Within ωB97M-V//ωB97X-D3(BJ), the gas-phase dissociation SiH3(NsBu2) → SiH2(NsBu2) + H (remark: not checked against measurements) is found to have a BDE at 0 K of 3.80 eV. 3-hexyne adsorbed on amorphous Al2O3 with 7.2 OH per nm² (associative (non-dissociative) adsorption at 0.45 nm⁻²) was studied in r2SCAN+rVV10 (remark: one small patch, and a learned potential made the glass; the surface is metastable, as it has a lower form; a bond of the surface opens), where its min. nonbonded d(C···H), C in adsorbate, H in surface equals 2.12 angstrom. H interstitial near the amorphous HfO₂/amorphous SiO₂ interface (within amorphous SiO₂, 2.3 Å off interface 2, attached to 1 O in charge state q = +1, to 1 Si in charge state q = -1) was studied in r²SCAN (remark: one site in one model; not converged with the cell's size; its depth differs with its charge; the same calculation in HSE06 missed its lab check), where its E_t − E_v (+1/-1), a-HfO₂ equals 2.86 eV. the Ruddlesden–Popper (RP) compound Ba₃Zr₂O₇ ((001) film at +2% biaxial strain, space group Cmcm, the ideal Ruddlesden-Popper cell's axes a ≤ b) was studied in LDA (remark: not checked against measurements; its symmetry isn't settled), where its a-axis length equals 4.232 angstrom, its lattice parameter b equals 4.232 angstrom, its unit cell parameter c equals 21.173 angstrom, its cell volume per formula unit equals 189.62 Å3 and its average inter-octahedral bond angle at the shared anions equals 173.2 deg. Within r2SCAN ΔSCF, an O atom (of a hydroxyl; neighbours Ga at 1.91 Å (which has 5 O), In at 2.32 Å (6 O); H at 0.973 Å; 0.97 Å from the defect) at interstitial H (charge +1; as a hydroxyl; nearest metals Ga at 2.4 Å, In at 2.7 Å, Ga at 2.8 Å, Ga at 3.0 Å and In at 3.2 Å) in amorphous InGaO_x (In/Ga = 2/1) (remark: a learned potential made the glass; without the cell's charged background, about 0.2 eV higher per unit of positive charge) is found to have an O 1s BE shift vs. mean O BE of the defect-free film of 1.21 eV. Within scalar-relativistic MP2, a single gas-phase pair of neutral Si and Hg atoms (b = 0 trajectory on the lowest electronic state found, as a function of relative translational energy) (remark: not checked against measurements) is found to have a minimum internuclear distance at a collision energy of 1 eV of 1.993 angstrom, a minimum internuclear distance at a collision energy of 3 eV of 1.830 angstrom, a minimum internuclear distance at a collision energy of 10 eV of 1.590 angstrom, a minimum internuclear distance at a collision energy of 30 eV of 1.339 angstrom, a minimum internuclear distance at a collision energy of 100 eV of 1.065 angstrom and a minimum internuclear distance at a collision energy of 300 eV of 0.828 angstrom. Within rev-vdW-DF2//r2SCAN+rVV10, the reaction C2H5S* → C2H4 + SH* at a full inhibitor layer of ethanethiol (bound by EtSH → C2H5S* + ½ H2; 6.1 per nm²) on clean (110) surface of tungsten (1.48 nm² supercell) (remark: r2SCAN+rVV10 missed its lab check on layers' densities and losses) is found to have a reaction energy to the separated products of 1.26 eV. A kink in the close-packed steps (A and B in turn) on the (0001) surface of Ru (space group P63/mmc) (unreconstructed, from the vicinal (-1 3 -2 18) surface with kinks 6.7 Å apart and terraces 8.4 Å wide, mean of the A and B steps, mean over the Ru atoms with 6 neighbours within 3.15 Å) was studied in GGA-PBEsol, where its outward displacement from the bulk position normal to the vicinal surface equals -0.17 angstrom, its mean signed deviation of bond lengths from their bulk values equals -3.2 % and its occupied d-band center relative to the Fermi level equals -2.44 eV. Within RPBE//rev-vdW-DF2, the reaction HCN* → CH* + N* on Al-terminated γ-TiAl(110) (remark: not checked against measurements) is found to have a reaction energy with each species adsorbed separately of -1.13 eV. The reaction O-[C3H9Si]* + Ru(EtCp)2 → O-Ru(EtCp)* + [C3H9Si]EtCp (Ru(EtCp)2 = bis(ethylcyclopentadienyl)ruthenium) at a full inhibitor layer of hexamethyldisilazane (bound by SiMe3(NHSiMe3) + H* → SiC3H9* + SiC3H11N; 2.8 per nm²) on amorphous SiO₂ with 4.1×10¹⁴ OH/cm² (surface cell area 1.45 nm², p = 10 Pa) was studied in transition-state theory on rev-vdW-DF2//r2SCAN+rVV10 (remark: not checked against measurements; from a constrained structure, not a true saddle; one patch of a glass that a learned potential made; the final products' energy is unknown; the slab has a lower form; with estimated vibrations), where its log10 of the net rate per site in s⁻¹ at 150 °C, ignoring competing reactions equals -48.2, its log10 of the net rate per site in s⁻¹ at 250 °C, ignoring competing reactions equals -39.6 and its log10 of the net rate per site in s⁻¹ at 350 °C, ignoring competing reactions equals -33.8. Within r2SCAN on HSE06 geometries, the complex formed by nitrogen at the oxygen position and nitrogen at the oxygen position (NO–NO) in baddeleyite-type HfO₂ (charge +2, spin 1, on the O site with 3 Hf at a mean 2.08 Å and the O site with 3 Hf at a mean 2.08 Å, about C1 symmetry, nucleus: Hf with 5 O at 2.01 to 2.16 Å and 2 N at 2.22 to 2.35 Å, 2.22 Å from the atom with the most spin) is found to have a Voronoi spin population of the atom of 0.079 electrons. The reaction Si(OH)(OtBu)3 → Si(OH)(OtBu)2* + OtBu* (Si(OH)(OtBu)3 = tris(tert-butoxy)(hydroxy)silane) on clean (110) surface of molybdenum (1.12 nm² supercell) was studied in RPBE//r2SCAN+rVV10 (remark: not checked against measurements), where its energy change from isolated reactants to adsorbed products, surface annealed equals 0.16 eV. Within BEEF-vdW on rev-vdW-DF2 geometries, an ordered monolayer of the sulfonic acid C18H38O3S (R-SO3H → RSO3* + ½ H2, R = octadecyl) on bare Cu(111) (5.21 molecules per nm², 2 per cell) (remark: not checked against measurements) is found to have a monolayer formation energy per molecule from the uncoated substrate and the vapor (negative values favorable) of -1.47 eV and a substrate workfunction (WF) before SAM deposition of 4.99 eV. In_Al defect near the interface between amorphous Al₂O₃ and the amorphous InGaZnO₄ beneath it (5-coordinated site (all O) in amorphous InGaZnO₄, 0.2 Å away from interface 1) was studied in TASK (remark: one site in one model; one charge is only metastable; the same calculation in HSE06 missed its lab check), where its E_t − E_v (+1/0), a-InGaZnO₄ equals -0.01 eV. Within PBEsol + Boltzmann transport with electron-phonon scattering, AlB2-type ZrB2 (space group P6/mmm) (remark: the same calculation in r2SCAN missed its lab check) is found to have an electrical resistivity due to phonon scattering at 295 K, current along a of 4.33 μΩ·cm, an electrical resistivity due to phonon scattering at 295 K, current along c of 5.45 μΩ·cm, a phonon-limited electrical resistivity at 295 K from the direction-averaged conductivity of 4.64 μΩ·cm and an electron mean free path λ at 295 K, from the ρλ product and the phonon-limited resistivity of 49.3 nm. An O atom (bonded to 2 In and 1 Zn; to 2 In and 2 Zn without the defect; 3.21 Å from the defect) at interstitial H (charge -1; as a hydroxyl; nearest metals In at 2.5 Å, Zn at 2.7 Å, In at 2.7 Å, In at 2.8 Å and Zn at 3.1 Å) in In-Ga-Zn oxide (amorphous, 3:1:1 metal atomic ratio) was studied in r²SCAN (remark: such values missed their lab check; a learned potential made the glass; it may ionize in a larger cell; metals trap two of the electrons, and in HSE06 such forms are almost never as stable as charge +1), where its ¹⁷O QCC (C_Q) equals 3.44 MHz and its η_Q equals 0.66. Within GGA-PBEsol, rutile TiO2 with 2 Al for Ti and 1 O vacancy in 16 formula units (lowest arrangement found, (001) film at -1% biaxial strain, space group Cm, the ideal rutile cell's axes a ≤ b) (remark: not checked against measurements; the rutile cell can't hold a distortion that may lower it; functionals disagree on whether it's polar; the cell is polar, so this may be a frozen ferroelectric's response; undoped rutile TiO2 comes out much too soft; includes local shifts around the defects) is found to have an ionic polarisation (point-charge model, formal valences) of 8.7 μC/cm². Within RPBE-D3//r2SCAN+rVV10, oxygen atom adsorbed on the clean (100) facet of MgO (θ = 0.71 nm⁻²) (remark: not checked against measurements) is found to have an adsorption energy (negative if bound) of -2.06 eV and an adsorption energy referenced to half a gas-phase O₂ molecule of 0.83 eV. Within a collision-limit estimate on ωB97M-V//PBE0-D3(BJ), the gas-phase reaction HfCl2(OiPr)2 → HfCl(OiPr)2 + Cl (remark: not checked against measurements) is found to have an upper limit of log10 k∞ (k∞ in s⁻¹) at 200 °C of -40.4, an upper limit of log10 k∞ (k∞ in s⁻¹) at 300 °C of -30.4 and an upper limit of log10 k∞ (k∞ in s⁻¹) at 400 °C of -23.4. the aqueous cleavage of the Si-N bond of Si(NH2)2F-NHSiH3 (a cluster model of silicon nitride) by water (helped by acetic acid) (3 further explicit waters, etchant at 1 mol/L, associative path) was studied in ωB97M-V/SMD//B3LYP-D4 (remark: this method missed its lab check), where its Gibbs free energy of association of the separated reactants into the reactant complex at 25 °C equals 15.3 kJ mol⁻¹, its G(TS1) − G(separated reactants) for Si–O formation at 25 °C equals 26.0 kJ mol⁻¹, its Gibbs free energy at 25 °C of adduct intermediate Int1 referenced to the infinitely separated reactants equals -0.8 kJ mol⁻¹, its G_rel of intermediate 2 (adduct, 25 °C, reference: reactants at infinite separation) equals -25.9 kJ mol⁻¹, its free energy of the H-transfer transition state TS3 relative to the isolated reactants at 25 °C equals -5.9 kJ mol⁻¹ and its ΔG(INT3, adduct) vs. separated reactants at 25 °C equals -23.6 kJ mol⁻¹. A Ga atom (bonded to 4 O; 2.82 Å from the defect) at interstitial H (charge +1; as a hydroxyl; nearest metals In at 2.8 Å, In at 2.8 Å, Ga at 2.8 Å, In at 2.9 Å and Ga at 2.9 Å) in low-density non-crystalline InGaZnO₄ (mass density 4.75 g/cm³) was studied in r²SCAN (remark: such values missed their lab check; a learned potential made the glass), where its ⁷¹Ga C_Q equals 20.6 MHz and its η_Q equals 0.66. Within r2SCAN+rVV10//rev-vdW-DF2, the elementary step CH₂C* + O* → CHC* + OH* on Rh(211) (remark: the same calculation in rev-vdW-DF2 missed its lab check; the slab's lower magnetic state isn't used) is found to have a barrier height from the separately adsorbed reactants of 1.24 eV. Within GGA-PBEsol, perovskite SrTiO3 with 3 La for Sr and 3 Al for Ti in 8 formula units (one quasi-random cell, stress-free, space group P1, pseudocubic axes a ≤ b ≤ c) (remark: the same calculation in PBEsol on the r2SCAN+rVV10 structure missed its lab check) is found to have an ε_∞ along a of 5.51, a high-frequency relative permittivity ε_∞ in the b direction of 5.59 and an optical permittivity ε_∞ along c of 5.49. Within PBEsol on HSE06 geometries, the complex formed by substitutional platinum and substitutional boron (PtSi–BSi) in Si (charge 0, spin 1/2, about C3v symmetry, nucleus: Si with 4 Si at 2.35 to 2.40 Å, 3.64 Å from the atom with the most spin, mean of 3 alike) is found to have a Voronoi spin population of the atom of 0.036 electrons. an adlayer of TiCp on Si-terminated C49-TiSi2(021) (axes a < c < b) (1.9 nm² cell) was studied in r2SCAN+rVV10//rev-vdW-DF2 (remark: not checked against measurements; may be too high, as it was run without spin), where its ΔE_f per adsorbate at 0.5 nm^-2 vs. Ti(s), CH₄(g), H₂(g), mean equals 3.35 eV, its ΔE_f per adsorbate at 1.1 nm^-2 vs. Ti(s), CH₄(g), H₂(g), mean equals 3.37 eV, its ΔE_f per adsorbate at 1.6 nm^-2 vs. Ti(s), CH₄(g), H₂(g), mean equals 3.38 eV, its ΔE_f per adsorbate at 2.1 nm^-2 vs. Ti(s), CH₄(g), H₂(g), mean equals 3.52 eV, its ΔE_f per adsorbate at 2.6 nm^-2 vs. Ti(s), CH₄(g), H₂(g), mean equals 3.71 eV and its ΔE_f per adsorbate at 3.2 nm^-2 vs. Ti(s), CH₄(g), H₂(g), mean equals 3.87 eV. The reaction hexyne → C6H10* (in which its C bonds to the surface's O; hexyne = 3-hexyne) on hydroxylated m-ZrO₂(1̄11) slab carrying 4.5 bridging OH per nm² (1.33 nm² supercell) was studied in rev-vdW-DF2//r2SCAN+rVV10 (remark: not checked against measurements), where its reaction energy with the products still adsorbed, referenced to the separated reactants equals -0.31 eV. Within HSE06 on r2SCAN geometries, an O atom (bonded to 3 Ga; to 1 In and 3 Ga without the defect; 3.79 Å from the defect) at interstitial H (charge +1; as a hydroxyl; nearest metals Ga at 2.5 Å, Ga at 2.5 Å, In at 2.6 Å, Ga at 2.9 Å and Ga at 3.3 Å) in In-Ga-Zn oxide (amorphous, 1:2:1 metal atomic ratio) (remark: such values missed their lab check; a learned potential made the glass) is found to have a ¹⁷O QCC (C_Q) of 4.47 MHz. Within LAK on r2SCAN geometries, the P-4m2 phase of Si₃Ge with indium substituted for 6.25% of its germanium atoms (7.5×10²⁰ dopants per cm³) (ordered alloy, neutral dopants in a periodic supercell, undoped r2SCAN lattice parameters, without SOC) (remark: the same calculation in HSE06 missed its lab check) is found to have a calculated E_g(doped) − E_g(undoped), taken between host-like band edges of -0.111 eV. Manganese at the silicon position (MnSi) in β-Si₃N₄ (space group P6₃/m) (lowest formation energy configuration for each q) was studied in r²SCAN (remark: the supercell may bias an open shell's anisotropy; not checked against measurements), where its P_min (q = -1, E_F at VBM), lowest principal value of the elastic dipole tensor P_ij (P > 0 for expansion) equals 7.3 eV, its elastic dipole tensor, middle principal component, q = -1, E_F at VBM, positive if the defect expands the lattice equals 14.3 eV and its maximum principal elastic dipole, charge -1, E_F − E_VBM = 0 (positive for expansion) equals 15.2 eV. Within harmonic transition-state theory on r2SCAN+rVV10//rev-vdW-DF2, the reaction NH* → H* + N* on Al-terminated Al3Ta(110) (remark: the same calculation in rev-vdW-DF2 missed its lab check on barriers) is found to have a log10 of the forward rate constant in s⁻¹ at 200 °C of -4.3, a log10 of the forward rate constant in s⁻¹ at 300 °C of -1.2, a log10 of the forward rate constant in s⁻¹ at 400 °C of 1.0 and a log10 of the reverse rate coefficient in s⁻¹ per surface site at 300 °C, for unit coverages of the reacting species of 7.3. bond scission in SiF₂CH₃* yielding SiFCH₃* + F* on hexagonal MoSi₂(101̄1) terminated by Si atoms was studied in harmonic transition-state theory on rev-vdW-DF2 (remark: this method missed its lab check on barriers; no saddle was found on the path), where its log10 of the forward rate constant in s⁻¹ at 200 °C equals 13.0, its log10 of the forward rate constant in s⁻¹ at 300 °C equals 13.1, its log10 of the forward rate constant in s⁻¹ at 400 °C equals 13.1 and its log10 of the reverse rate coefficient in s⁻¹ per surface site at 300 °C, for unit coverages of the reacting species equals 11.4. Within r²SCAN, interstitial H next to interstitial H in zinc-blende SiGe (space group F-43m) (an ordered alloy, in its lowest form at each charge) (remark: not checked against measurements) is found to have a lowest principal elastic dipole moment at charge 0 (positive sign: defect expands the lattice) of 2.6 eV, an intermediate eigenvalue of the elastic dipole tensor in charge state 0 (positive for lattice expansion) of 3.0 eV and a largest eigenvalue of the defect force-dipole tensor at charge 0 (positive when the defect expands the lattice) of 3.0 eV.